Computed values

compound, symmetry, system, method, theoretical band gap [eV]
ordered PtGe0.5Si0.5, "Pmn21, orthorhombic", "(1 0 0)-oriented surface, film thickness 7.3 Å", WC, 0.0